When L12 TaRh3 in No. 221 (after r2SCAN structural relaxation) is calculated with r2SCAN + Boltzmann transport with a constant mean free path (remark: not checked against measurements), the Δρ⊥/ρ0 (orbital, averaged over three axes, Bλ = 100 T·nm) is 0.32 %, the Δρ⊥/ρ0 (orbital, averaged over three axes, Bλ = 1000 T·nm) is 21 %, the orbital contribution to the longitudinal magnetoresistance at Bλ = 100 T nm, averaged over x, y and z is 0.059 % and the orbital contribution to the longitudinal magnetoresistance at Bλ = 1000 T nm, averaged over x, y and z is 1.2 %. When ferroelectric orthorhombic (Pca2_1) HfO2 with 4.69% uncompensated oxygen vacancies (per O site) (Hf32O61 periodic cell, no epitaxial constraint, relaxed lattice) is calculated with HSE (remark: not checked against measurements), the Hill bulk modulus, BH is 210 GPa and the isotropic aggregate shear modulus, (GV + GR)/2 is 115 GPa.